{"formula": "TaW2MoN4", "sg": "P-3m1", "case": "-2.4% (0001) biaxial strain, out-of-plane dimension fixed", "xc": "DFT-r2SCAN", "DOS within ~0.2 eV of EF [states/eV per atom]": 0.385, "half-trace of the in-plane stress tensor (compression negative) [GPa]": -23.32}
{"formula": "FeCo2Pt", "sg": "Pmm2", "xc": "AM05", "DOS within ~0.2 eV of EF [states/eV per atom]": 0.914, "spin polarization P close to the Fermi level [%]": -55.00, "largest on-site spin moment [μB]": 2.729}
{"formula": "Re2CuAl", "sg": "Pmmm", "xc": "DFT-PBEsol", "DOS within ~0.2 eV of EF [states/eV per atom]": 0.875, "average Fermi velocity [10⁵ m/s]": 4.564}
{"formula": "Nb2CN", "sg": "P4/mmm", "case": "under +2.25% shear between [110] and [001]", "xc": "DFT-PBE", "remark": "doubtful: the differences between the cells may be largely numerical noise or rounding", "DOS within ~0.2 eV of EF [states/eV per atom]": 0.435}
{"formula": "scandium monoselenide (ScSe)", "sg": "Fm-3m", "case": "keeping the ScS lattice", "xc": "DFT-PBEsol", "DOS within ~0.2 eV of EF [states/eV per atom]": 0.504, "average Fermi velocity [10⁵ m/s]": 7.523}
{"formula": "ordered Cs0.5K0.5Cr2As2", "sg": "C2/m", "xc": "DFT-PBE", "DOS within ~0.2 eV of EF [states/eV per atom]": 0.347}
{"formula": "SnMoS4", "case": "sheet, +2% biaxial strain in its plane", "xc": "DFT-PBE", "DOS within ~0.2 eV of EF [states/eV per atom]": 0.422, "E_strained − E_unstrained [meV/atom]": 7.105, "mean normal membrane stress (tension positive) [N/m]": 1.557}
{"formula": "Zr2Ag", "sg": "I4/mmm", "case": "under uniaxial strain of +2% in the [100] direction, other dimensions fixed", "xc": "LDA (VWN)", "DOS within ~0.2 eV of EF [states/eV per atom]": 0.626, "average Fermi velocity [10⁵ m/s]": 4.018}
{"formula": "ScVCd", "sg": "I4mm", "xc": "AM05", "DOS within ~0.2 eV of EF [states/eV per atom]": 0.771, "average Fermi velocity [10⁵ m/s]": 2.517}
{"formula": "LiLaZn4Ge4", "sg": "P4mm", "case": "on the lattice of LiLaAu4Ge4", "xc": "DFT-PBE", "DOS within ~0.2 eV of EF [states/eV per atom]": 0.216}
{"formula": "MoCoAl2", "sg": "P4/mmm", "xc": "AM05", "DOS within ~0.2 eV of EF [states/eV per atom]": 0.650, "average Fermi velocity [10⁵ m/s]": 3.756}
{"formula": "EuNaInHg", "sg": "P4/nmm", "xc": "DFT-r2SCAN", "remark": "doubtful", "DOS within ~0.2 eV of EF [states/eV per atom]": 0.805, "spin polarization P close to the Fermi level [%]": 31.15}
{"formula": "GeBiGaTe4", "case": "2D sheet, keeping the GeBiSbTe4 lattice", "xc": "rev-vdW-DF2", "DOS within ~0.2 eV of EF [states/eV per atom]": 0.326}
{"formula": "tungsten carbide (WC)", "sg": "P6_3mc", "case": "keeping the WN lattice", "xc": "DFT-PBEsol", "DOS within ~0.2 eV of EF [states/eV per atom]": 0.259, "average Fermi velocity [10⁵ m/s]": 3.831, "elastic stiffness c11 [GPa]": 357.9, "elastic stiffness c12 [GPa]": 357.4, "elastic stiffness c13 [GPa]": 257.1, "elastic stiffness c33 [GPa]": 683.4}
{"formula": "Hf3Co3GeSi2", "sg": "P-6", "case": "under +4.5% shear between [11-20] and [0001]", "xc": "DFT-PBEsol", "DOS within ~0.2 eV of EF [states/eV per atom]": 0.676, "largest on-site spin moment [μB]": 0.001, "E_strained − E_unstrained [meV/atom]": 11.92, "shear stress [GPa]": 5.958, "spin polarization P close to the Fermi level [%]": 0.27}
{"formula": "Ge2Ga2Te5", "sg": "P-3m1", "case": "+2.4% biaxial strain in the (0001) plane", "xc": "revTPSS", "remark": "doubtful: the k-mesh, or the interpolation on it, may be too coarse", "DOS within ~0.2 eV of EF [states/eV per atom]": 0.327}
{"formula": "PbZnTe2", "sg": "R-3m", "case": "under an applied pressure of 2 GPa", "xc": "DFT-PBE", "DOS within ~0.2 eV of EF [states/eV per atom]": 0.193, "average Fermi velocity [10⁵ m/s]": 5.962}
{"formula": "Y3Cu2", "sg": "P6_3/m", "case": "+2% isotropic strain within the (11-20) plane", "xc": "DFT-PBEsol", "DOS within ~0.2 eV of EF [states/eV per atom]": 1.124, "E_strained − E_unstrained [meV/atom]": 3.113, "half-trace of the in-plane stress tensor (compression negative) [GPa]": 1.225}
{"formula": "Th2AsN2", "sg": "I4/mmm", "case": "at 2 GPa", "xc": "PBEsol+SOC", "DOS within ~0.2 eV of EF [states/eV per atom]": 0.515}
{"formula": "Ag2CuAl", "sg": "P3m1", "case": "under an applied pressure of 5 GPa", "xc": "DFT (LDA)", "DOS within ~0.2 eV of EF [states/eV per atom]": 0.188}
{"formula": "simple cubic antimony", "case": "under an applied pressure of 4.5 GPa", "xc": "rSCAN", "DOS within ~0.2 eV of EF [states/eV per atom]": 0.442, "average Fermi velocity [10⁵ m/s]": 16.48}
{"formula": "PbSi4CGe4", "sg": "Imm2", "xc": "DFT (LDA)", "remark": "doubtful", "DOS within ~0.2 eV of EF [states/eV per atom]": 0.147}
{"formula": "Nb2MnSi6", "sg": "C222", "xc": "DFT-PBE", "DOS within ~0.2 eV of EF [states/eV per atom]": 0.271, "spin polarization P close to the Fermi level [%]": -49.59, "largest on-site spin moment [μB]": 0.948}
{"formula": "rock-salt neodymium monoselenide", "sg": "Fm-3m", "xc": "DFT (LDA)", "DOS within ~0.2 eV of EF [states/eV per atom]": 2.582, "average Fermi velocity [10⁵ m/s]": 0.849, "spin polarization P close to the Fermi level [%]": 92.46, "largest on-site spin moment [μB]": 3.845, "measured": "ordered moment 1.57 μB (cubic, for Nd, 4.2 K)"}